Calculations on NiTaO<sub>4</sub> (I4<sub>1</sub>md, no. 109) with r2SCAN+U yield a density of 7.83 g/cm3 and a signed distance to the hull of all other phases (positive above) of 90 meV per atom.
Calculations on BaCaV<sub>2</sub>O<sub>7</sub> (Pnma, no. 62) with r2SCAN+U yield a density of 3.91 g/cm3 and a signed distance to the hull of all other phases (positive above) of 1 meV per atom.